compound & case & theory & remark & result \\
\hline
InGaZnO$_{4}$ (amorphous, low density, 4.75 g/cm³) & H atom (neighbours In at 1.86 Å (which has 4 O), In at 2.02 Å (5 O); nearest O at 2.77 and 2.82 Å) at an O vacancy holding one H (charge 0; as H on metal; the missing O was bonded to 2 In and 1 Ga; nearest metals Ga at 1.8 Å, In at 2.2 Å, In at 2.4 Å, Ga at 3.3 Å and Zn at 3.3 Å) & r²SCAN & a learned potential made the glass; it may ionize in a larger cell; this form is never the stable one in HSE06 & s-channel spin population in the atom's projector augmented-wave sphere 0.013 electrons \\
amorphous Ga$_{2}$O$_{3}$ (a-Ga$_{2}$O$_{3}$) & Ga atom (neighbours O at 1.85, 1.89 and 1.98 Å; nearest metal Ga at 3.14 Å; 2.42 Å from the defect) with the most spin in its sphere at an O vacancy holding one H (charge 0; as H on metal; the missing O was bonded to 3 Ga; nearest metals Ga at 2.2 Å, Ga at 2.4 Å, Ga at 2.6 Å, Ga at 3.1 Å and Ga at 3.3 Å) & LAK on r2SCAN geometries & a learned potential made the glass; this form is never the stable one in HSE06 & s-channel spin population in the atom's projector augmented-wave sphere 0.229 electrons; p-projected spin density integrated over the atomic PAW sphere 0.135 electrons; d component of the site-projected spin magnetisation (PAW sphere) -0.005 electrons \\
amorphous In-Ga-Zn oxide (In:Ga:Zn = 2:1:1) & In atom (neighbours O at 2.16, 2.21, 2.22, 2.24, 2.25 and 2.29 Å; nearest metal Ga at 3.13 Å; 4.91 Å from the defect) at an O vacancy (charge +1; the missing O was bonded to 1 In, 1 Ga and 1 Zn; nearest metals Zn at 1.7 Å, Ga at 2.0 Å, In at 2.2 Å, Ga at 2.8 Å and Zn at 3.5 Å) & HSE06 on r2SCAN geometries & a learned potential made the glass; it may ionize in a larger cell; this form is never the stable one in HSE06 & s-channel spin population in the atom's projector augmented-wave sphere 0.002 electrons; p-projected spin density integrated over the atomic PAW sphere 0.001 electrons; d component of the site-projected spin magnetisation (PAW sphere) 0.001 electrons \\
non-crystalline In–Ga–Zn oxide with [In]:[Ga]:[Zn] = 1:1:2 & Zn atom (neighbours O at 2.03, 2.06, 2.08, 2.14 and 2.48 Å; nearest metal Zn at 2.93 Å; 2.38 Å from the defect) at interstitial H (charge 0; as H on metal; nearest metals Zn at 1.8 Å, Zn at 2.4 Å, Zn at 2.4 Å, Zn at 2.7 Å and Zn at 3.1 Å) & HSE06 on r2SCAN geometries & a learned potential made the glass; this form is never the stable one in HSE06 & s-channel spin population in the atom's projector augmented-wave sphere -0.003 electrons; p-projected spin density integrated over the atomic PAW sphere -0.002 electrons; d component of the site-projected spin magnetisation (PAW sphere) 0.004 electrons \\
a-GaZnO (Ga:Zn = 1:2) & Zn atom (neighbours O at 1.92, 1.95, 2.04 and 2.10 Å; nearest metal Zn at 2.86 Å; 4.84 Å from the defect) at an O vacancy (charge +1; the missing O was bonded to 1 Ga and 2 Zn; nearest metals Zn at 1.6 Å, Ga at 1.8 Å, Zn at 2.4 Å, Ga at 3.2 Å and Zn at 3.4 Å) & r²SCAN & a learned potential made the glass; this form is never the stable one in HSE06 & s-channel spin population in the atom's projector augmented-wave sphere 0.001 electrons; p-projected spin density integrated over the atomic PAW sphere 0.002 electrons; d component of the site-projected spin magnetisation (PAW sphere) 0.003 electrons \\